Computed values

formula & symmetry & case & theory & remark & result \\
\hline
MgMnRu2 & R-3m & +1.5% biaxial strain in the (0001) plane & SevenNet-0 (machine-learned potential) & - & volume 14.2 Å³ per atom \\
FeCoSi & P3m1 & - & PET-OMat-S (machine-learned potential) & - & bulk modulus 199 GPa \\
Nb$_3$TeI$_7$ & P3m1 & uniaxially strained by -1.6% along [11-20] & r2SCAN+D3(BJ) & - & energy relative to the unstrained cell 2.295 meV/atom; uniaxial stress, positive in tension -1.392 GPa \\
HgZn$_5$Se$_2$Te$_4$ & P3m1 & - & PET-MAD-S 1.6 (machine-learned potential) & - & volume 27.6 Å³ per atom \\
CSe$_2$ & P4$_2$/mnm & pressure: 4.5 GPa & LDA & doubtful & hole mass (harmonic mean over directions) 0.452 m_e \\
HfTi$_2$N$_3$ & C2/m & -1% isotropic strain within the (010) plane & LDA & - & volume 9.8 Å³ per atom \\
PbHgZn$_2$Te$_4$ & P3m1 & - & LDA & - & formation energy -0.21 eV per atom \\
Sn$_2$MnSe$_3$S$_3$ & Cm & +0.5% isotropic strain within the (001) plane & HSE06 & - & calculated band gap 0.30 eV \\
B$_3$AlSb$_4$ & Amm2 & - & PBEsol & - & elastic Debye temperature 372.6 K \\
RhCoInAl & F-43m & - & HSE06 & doubtful: it includes the strain energy of another functional's geometry & formation energy -0.41 eV per atom \\
C$_{12}$H$_{12}$Br$_4$CuN$_2$ & P-1 & biaxially strained by +1.6% in the (100) plane, cell otherwise fixed & r2SCAN+D3(BJ) & doubtful: a missing or small moment may come from starting with too little spin, or none & calculated band gap 0.00 eV \\
BaCaMnCoO$_5$ & I4/mmm & uniaxially strained by -1% along [001] & r2SCAN & - & lattice constant a 5.491 Å; lattice constant c 14.63 Å; density 5.591 g/cm³; mean distance to the nearest neighbour 2.066 Å; shortest distance from O to its first shell of neighbours 1.912 Å; longest distance from O to its first shell of neighbours 2.001 Å \\
LiCu3 & Pm-3m & on the lattice of AuCu3 & SevenNet-l3i5 (machine-learned potential) & - & bulk modulus 54 GPa \\
Sn3SbO4F3 & R3 & - & SevenNet-l3i5 (machine-learned potential) & - & formation energy -1.69 eV per atom \\
NbMo$_2$S$_4$ & C2/m & - & LDA & - & calculated band gap 0.00 eV \\
Li3BiO4 & I-43m & on the lattice of Li3NbO4 & r2SCAN & - & onset of strong absorption (10 per μm) 2.568 eV; reflectance at 589 nm 18.04 %; refractive index at 589 nm 2.474; extinction coefficient at 589 nm 0.068; refractive index at 193 nm 2.091; extinction coefficient at 193 nm 0.185 \\
CaCoNi$_3$O$_8$ & R-3m & - & r2SCAN & without LO-TO splitting & highest zone-center phonon 639 cm⁻¹ \\
C$_{10}$H$_{10}$Cl$_2$CdN$_6$O$_2$ & P-1 & pressure: 2 GPa & r2SCAN+D3(BJ) & - & longest distance from Cd to its first shell of neighbours 2.580 Å; change in volume -7.949 % \\
CTe2 & Pbcn & -2.4% biaxial strain in the (001) plane & HSE06+D3 & - & volume 37.5 Å³ per atom \\
CsRbCu4As2 & Pmm2 & - & WC & - & density of states within about 0.2 eV of the Fermi level 0.125 states/eV per atom \\
MgAl$_2$Se$_4$ & Ima2 & ordered variant in C2 & r2SCAN & - & hole mass (harmonic mean over directions) 0.848 m_e; energy relative to the P-42m order 31.04 meV/atom \\
O & C2/m & pressure: 4.5 GPa & r2SCAN+D3(BJ) & doubtful & electron effective mass 1.25 electron masses \\
LaScAg$_2$Cd$_2$As$_4$ & P3m1 & - & PET-OMAD-S (machine-learned potential) & - & elastic constant C44 15.22 GPa; Poisson's ratio (Hill average) 0.359; longitudinal speed of sound in a polycrystal 3.849 km/s; transverse speed of sound in a polycrystal 1.803 km/s; elastic Debye temperature 216.1 K \\
AgHg2LaBi2 & P-3m1 & - & HSE06 & doubtful: it includes the strain energy of another functional's geometry & formation energy -0.34 eV per atom \\